Ru (P63/mmc), W-C pair (W on Ru's site and interstitial C), 96-site supercell by PBEsol on rescaled r²SCAN geometries (remark: not checked against measurements) → binding energy Eb in the most energetically favorable arrangement identified (positive values indicate attraction) 0.135 eV
copper (Fm-3m), Zr-S complex formed by replacing two Cu atoms with one Zr and one S, supercell of 108 sites, pair distance 4.57 Å, ideal sites 4.37 Å apart, 2 shared host neighbours by PBEsol on rescaled r²SCAN geometries (remark: the same calculation in r2SCAN missed its lab check on indium's pairs in Cu and Ag) → Eb (positive if bound) 0.043 eV
molybdenum (Im-3m), pair of substitutional chlorine atoms on the Mo sublattice, 108-site supercell, 2.59 Å apart on lattice sites 2.73 Å apart, no shared host neighbours by RPBE on rescaled r²SCAN geometries (remark: the same calculation in r2SCAN missed its lab check on indium's pairs in Cu and Ag) → Eb (positive if bound) 0.876 eV